Computed values

BeGeN$_2$ (P2$_1$)
functional: an optimally tuned hybrid (PBE-based, with a spin-orbit correction)
theoretical excess of the least direct gap over the band gap, by the optimally tuned hybrid: 0.00 eV

LiBiSeI2 (P3c1)
functional: r2SCAN+rVV10
theoretical band gap: 1.30 eV

Bi$_2$Br$_2$Sn (R$\bar{3}$m)
functional: HSE06+D3
density: 6.88 g/cm³
energy above competing phases: 99 meV/atom

C$_{27}$NdTa$_{26}$ (Fm$\bar{3}$m)
functional: r2SCAN
remark: 4f moments left out
net moment: 0.00 μB per atom

BPd$_4$Sr (11$\bar{2}$2) surface (P6/mmm)
functional: r2SCAN
surface energy: 1.32 J/m²

GeSi$_7$ (Pmma)
functional: r2SCAN
shear modulus: 67 GPa
Young's modulus: 163 GPa

AlTe$_3$ (0001) surface (P$\bar{3}$m1)
functional: r2SCAN+D4
ionization potential: 4.46 eV

InLiMg$_3$Se$_4$Te (P1)
functional: r2SCAN+rVV10
net moment: 0.00 μB per atom

neodymium arsenate (P2$_1$/c)
functional: PBE0
remark: 4f levels left out
theoretical least direct gap: 7.10 eV

magnesium sulfate (100) surface (I$\bar{4}$)
functional: r2SCAN
ionization potential: 8.57 eV

potassium bismuthate (R$\bar{3}$)
functional: HSEsol
theoretical least direct gap: 3.01 eV
theoretical band gap with spin-orbit coupling: 2.91 eV
density: 5.95 g/cm³
energy above competing phases: -58 meV/atom
lab value: KBiO3 (phase not stated): band gap = 2.04 eV

AlCu$_4$Sc (F$\bar{4}$3m)
functional: r2SCAN
density: 6.62 g/cm³
energy above competing phases: -6 meV/atom
cohesive energy: 4.17 eV/atom
states at Fermi level: 0.12 per eV per atom

B$_3$Ga$_5$P$_8$ (P$\bar{4}$)
functional: r2SCAN+rVV10
energy of formation: -0.38 eV per atom

cubic antiperovskite copper palladium nitride (100) surface
functional: r2SCAN
adsorption energy of whole CO2 in r2SCAN: -0.64 eV

Sn3Sb2SeI4 (R3m)
functional: HSE06
theoretical band gap: 0.68 eV

CaCu$_2$In (Fm$\bar{3}$m)
functional: r2SCAN
energy of formation: -0.14 eV per atom

La$_2$NaTh$_3$ (P$\bar{3}$m1)
functional: r2SCAN
density: 7.99 g/cm³
energy above competing phases: 34 meV/atom
cohesive energy: 4.43 eV/atom
states at Fermi level: 1.02 per eV per atom

F$_4$RbSc (Pmmn)
functional: r2SCAN
theoretical least direct gap: 6.76 eV

zircon-type yttrium orthovanadate
functional: PBE0
theoretical least direct gap: 5.36 eV
density: 4.26 g/cm³
energy above competing phases: -204 meV/atom
lab value: band gap = 3.8 eV, density = 4.23 g/cm³ (single crystal, 300 K)

tin selenide (R3m)
functional: r2SCAN+rVV10
shear modulus: 24 GPa
Young's modulus: 59 GPa
lab value: SnSe (Pnma): shear modulus = 9.7 GPa (ultrasonic pulse echo); SnSe (α, Pnma): Young's modulus = 39 GPa

BiCa$_2$Cs$_2$Sb (P4/nmm)
functional: r2SCAN+rVV10
shear modulus: 9 GPa
Young's modulus: 23 GPa

AlCr$_3$O$_6$ (R3)
functional: r2SCAN
density: 4.95 g/cm³
cohesive energy: 5.75 eV/atom

Chevrel-phase lanthanum molybdenum sulfide
functional: r2SCAN
bulk modulus: 89 GPa

IrW (P4/mmm)
functional: r2SCAN
shear modulus: 211 GPa
Young's modulus: 529 GPa

CHfNTi (R3m)
functional: PBEsol
bulk modulus: 268 GPa

BeTe$_2$Zn (I$\bar{4}$2d), $\mathrm{H_{i}}$ center
functional: the study of a defect in HSE06 (with r2SCAN's lattice and size correction)
defect's donor level by HSE06, below the conduction-band bottom: 1.76 eV
defect's acceptor level by HSE06, above the valence-band top: 1.02 eV
defect's deepest level by HSE06, from the nearer band edge: 1.02 eV
formation energy of interstitial H⁺ at the valence-band top, from H2 gas, by HSE06: 1.27 eV

BaHfN$_2$ (P2$_1$/c)
functional: r2SCAN+rVV10
energy of formation: -1.51 eV per atom

Cd$_2$MnPd$_3$ (P2/m)
functional: r2SCAN
shear modulus: 44 GPa
Young's modulus: 120 GPa

La7NiThTa7O32 (P1)
functional: r2SCANh
energy of formation: -3.39 eV per atom

AlLiMgPt (F$\bar{4}$3m)
functional: r2SCAN
density: 7.07 g/cm³
energy above competing phases: -3 meV/atom
cohesive energy: 3.92 eV/atom
states at Fermi level: 0.31 per eV per atom

Ge$_{12}$Si$_{11}$ (Pm$\bar{3}$n)
functional: r2SCAN+rVV10
energy of formation: 0.09 eV per atom

Ni5Al4Si4 (P-43m)
functional: r2SCAN
volume: 12.9 Å³ per atom